{"compound": "RuZn6", "space_group": "Fm-3m", "method": "DFT-r2SCAN", "remark": "metallic, and in good metals electrons carry most of the heat", "electronic thermal conductivity from the Wiedemann–Franz law at 300 K [W/(m·K)]": 15, "B/G": 2.19, "longitudinal elastic wave velocity (vl) [km/s]": 4.96, "S-wave velocity VS [km/s]": 2.64, "average elastic wave velocity vm [km/s]": 2.95, "Debye temperature (ΘD) [K]": 357, "κL,min [W/(m·K)]": 0.94}